{"formula": "Y4SiGeS2", "sg": "I-4m2", "xc": "r²SCAN", "density of states within about 0.4 eV of the Fermi energy [states/eV per atom]": 0.200}
{"formula": "V3Mo2Pd", "sg": "P4/mmm", "xc": "HISS", "density of states within about 0.4 eV of the Fermi energy [states/eV per atom]": 0.678}
{"formula": "MnSc2Mg", "sg": "P4/mmm", "case": "neutral interstitial carbon (C_i), 32-atom supercell", "xc": "HSE", "density of states within about 0.4 eV of the Fermi energy [states/eV per atom]": 0.552, "spin polarization near EF [%]": -15.18, "total spin magnetic moment of the cell [μ_B]": 23.84, "largest local spin magnetic moment μ_spin [μ_B]": 3.841}
{"formula": "Ag2Au", "sg": "Fddd", "xc": "HSE", "density of states within about 0.4 eV of the Fermi energy [states/eV per atom]": 0.244}
{"formula": "RuTiBa2O6", "sg": "P4/mmm", "xc": "r²SCAN+D3(BJ)-ATM", "density of states within about 0.4 eV of the Fermi energy [states/eV per atom]": 0.173, "spin polarization near EF [%]": -50.75, "largest local spin magnetic moment μ_spin [μ_B]": 1.116}
{"formula": "ordered W0.5Mo0.5Si", "sg": "P4mm", "xc": "HSE", "density of states within about 0.4 eV of the Fermi energy [states/eV per atom]": 0.257}
{"formula": "TiPt12Sn3", "sg": "P4/mmm", "case": "Ga substituting for Sn (site 1 of 2), 1 in 6", "xc": "GGA-PBEsol", "density of states within about 0.4 eV of the Fermi energy [states/eV per atom]": 0.382}
{"formula": "D03 Fe3Ge", "case": "antimony incorporated on the iron sublattice (SbFe) (next to 8 Fe), 1/24 substitution", "xc": "GGA-PBEsol", "density of states within about 0.4 eV of the Fermi energy [states/eV per atom]": 0.893, "spin polarization near EF [%]": 11.19, "total spin magnetic moment of the cell [μ_B]": 34.67, "largest local spin magnetic moment μ_spin [μ_B]": 2.620}
{"formula": "La8As3Se5", "sg": "R-3m", "xc": "r²SCAN+SOC", "density of states within about 0.4 eV of the Fermi energy [states/eV per atom]": 0.475}
{"formula": "ZnPd6Nb", "sg": "P4/mmm", "case": "neutral palladium vacancy (VPd) (next to 4 Nb and 8 Pd), 32-atom supercell", "xc": "GGA-PBEsol", "density of states within about 0.4 eV of the Fermi energy [states/eV per atom]": 0.520}
{"formula": "Au8Nb", "sg": "I4/mmm", "xc": "r²SCAN", "density of states within about 0.4 eV of the Fermi energy [states/eV per atom]": 0.633}
{"formula": "WTa6Ti", "sg": "Pm-3", "case": "molybdenum incorporated on the tungsten sublattice (MoW), 1/4 substitution", "xc": "r²SCAN+SOC", "density of states within about 0.4 eV of the Fermi energy [states/eV per atom]": 0.932}
{"formula": "MoZr2HfN4", "sg": "P3m1", "case": "phosphorus incorporated on the nitrogen sublattice (PN) (next to 3 Hf and 3 Mo), 1/16 substitution", "xc": "optB88-vdW", "density of states within about 0.4 eV of the Fermi energy [states/eV per atom]": 0.387}
{"formula": "Sn2Si6C7Ge", "sg": "Cm", "xc": "GGA-PBEsol", "density of states within about 0.4 eV of the Fermi energy [states/eV per atom]": 0.087}
{"formula": "Ni7Pd3", "sg": "C2/m", "case": "neutral nickel vacancy (VNi) (site 1 of 4), 30-atom supercell", "xc": "r²SCAN", "density of states within about 0.4 eV of the Fermi energy [states/eV per atom]": 1.128, "spin polarization near EF [%]": -75.16, "largest local spin magnetic moment μ_spin [μ_B]": 0.885}
{"formula": "HfW3C4", "sg": "P-1", "case": "Zr substituting for W (site 2 of 2), 1 in 12", "xc": "SCAN+rVV10", "remark": "doubtful: the cells may differ in a second way, such as a distortion that only some of them made, so their differences needn't come from the stated change", "density of states within about 0.4 eV of the Fermi energy [states/eV per atom]": 0.275}
{"formula": "bcc W", "case": "substitutional sodium dopant (NaW), 1/32 substitution", "xc": "r²SCAN", "density of states within about 0.4 eV of the Fermi energy [states/eV per atom]": 0.403}
{"formula": "2H-NbS2", "sg": "P6_3/mmc", "case": "yttrium incorporated on the niobium sublattice (YNb), 1/8 substitution", "xc": "GFN1-xTB (tight binding)", "remark": "doubtful: it relaxed to a cell whose proportions differ from the given one's by over 8%", "density of states within about 0.4 eV of the Fermi energy [states/eV per atom]": 0.919}
{"formula": "Al3Pt12Ta", "sg": "P4/mmm", "case": "neutral platinum-on-aluminum antisite (PtAl) (site 2 of 2), 32-atom supercell", "xc": "r²SCAN", "density of states within about 0.4 eV of the Fermi energy [states/eV per atom]": 0.552}
{"formula": "B2 CoAl", "sg": "Pm-3m", "case": "Ge substituting for Co, 1 in 16", "xc": "SCAN", "density of states within about 0.4 eV of the Fermi energy [states/eV per atom]": 0.367, "spin polarization near EF [%]": 29.48, "total spin magnetic moment of the cell [μ_B]": 7.628, "largest local spin magnetic moment μ_spin [μ_B]": 0.850}
{"formula": "Zn2AgSc", "sg": "Fm-3m", "xc": "SOGGA11", "density of states within about 0.4 eV of the Fermi energy [states/eV per atom]": 0.438}
{"formula": "Hf3Y2La2", "sg": "Amm2", "xc": "r²SCAN", "density of states within about 0.4 eV of the Fermi energy [states/eV per atom]": 1.338, "Y4Hf3–La4Hf3 mixing energy (I4/mmm endmembers as reference) [meV per atom]": 19.04}
{"formula": "Al9CuMoW", "sg": "P312", "case": "neutral molybdenum-on-aluminum antisite (MoAl) (site 2 of 4), 36-atom supercell", "xc": "SOGGA11", "density of states within about 0.4 eV of the Fermi energy [states/eV per atom]": 0.407}
{"formula": "In2Cu2NiRhZr2", "sg": "P-4m2", "case": "neutral nickel vacancy (VNi), 32-atom supercell", "xc": "HSE", "density of states within about 0.4 eV of the Fermi energy [states/eV per atom]": 0.441}
{"formula": "RbO8", "sg": "P4/mmm", "case": "neutral O interstitial, 36-atom cell", "xc": "r²SCAN+D4", "density of states within about 0.4 eV of the Fermi energy [states/eV per atom]": 0.602}
{"formula": "Nb4Zr3N7", "sg": "Cm", "case": "neutral niobium vacancy (VNb) (site 1 of 4), 42-atom supercell", "xc": "vdW-DF-cx", "density of states within about 0.4 eV of the Fermi energy [states/eV per atom]": 0.334}
{"formula": "In3S4", "sg": "Fd-3m", "xc": "HSE", "density of states within about 0.4 eV of the Fermi energy [states/eV per atom]": 0.297}
{"formula": "GaPt4Si", "sg": "P4/mmm", "xc": "r²SCAN+SOC", "density of states within about 0.4 eV of the Fermi energy [states/eV per atom]": 0.190}
{"formula": "Sn4Sb3Te", "sg": "Cmmm", "case": "selenium incorporated on the tellurium sublattice (SeTe), 1/4 substitution", "xc": "LDA", "density of states within about 0.4 eV of the Fermi energy [states/eV per atom]": 0.492}
{"formula": "Al4CuCoTi2", "sg": "R-3m", "case": "neutral aluminum vacancy (VAl) (8-fold site), 32-atom supercell", "xc": "r²SCAN", "density of states within about 0.4 eV of the Fermi energy [states/eV per atom]": 0.544, "spin polarization near EF [%]": 30.27, "total spin magnetic moment of the cell [μ_B]": 7.639, "largest local spin magnetic moment μ_spin [μ_B]": 1.161}
{"formula": "ordered PtS0.25Se1.25Te0.5", "sg": "P3m1", "case": "arsenic incorporated on the selenium sublattice (AsSe) (site 1 of 5), 1/15 substitution", "xc": "rev-vdW-DF2", "density of states within about 0.4 eV of the Fermi energy [states/eV per atom]": 0.290}
{"formula": "TiTe4", "sg": "P4/mcc", "xc": "OFR2", "density of states within about 0.4 eV of the Fermi energy [states/eV per atom]": 0.342}